Compound, System, Functional, Remark, "avg. reaction energy, zero to current coverage [eV]"
"hydroxylated tetragonal SrTiO3(001) (SrO termination, reconstructed) with Sr-Sr bridging OH and lattice OH, after adsorbing 0.8 HF per nm²", "reaction HF(g) → HF(surface, split or whole), simulation cell with a 1.21 nm² cross-section parallel to the surface", rev-vdW-DF2//r2SCAN+rVV10, "not checked against measurements; a rebuilt layer, which a real surface needn't reach", -1.62